First-principles data

1. hexagonal gallium nitride, Fe(Ga)–B(Ga) pair, charge +1, spin 3, about C1 symmetry, nucleus: Ga with 4 N at 1.93 to 1.94 Å, 4.49 Å from the atom with the most spin: PBEsol on HSE06 geometries (remark: a state with opposed spins is lower; not HSE06's ground state; the isotropic part lacks core polarization) isotropic hf interaction constant a of ⁶⁹Ga -13.3 MHz, ⁶⁹Ga anisotropic hyperfine parameter b (A∥ = a + 2b) 0.41 MHz
2. monoclinic gallium oxide, Au(Ga) defect, charge -1, spin 1/2, on the Ga site with 6 O at a mean 2.00 Å, about C1 symmetry, nucleus: Ga with 4 O at 1.80 to 1.86 Å, 3.37 Å from the atom with the most spin: PBEsol on HSE06 geometries (remark: the isotropic part lacks core polarization) isotropic hf interaction constant a of ⁶⁹Ga 20.7 MHz, ⁶⁹Ga anisotropic hyperfine parameter b (A∥ = a + 2b) 2.49 MHz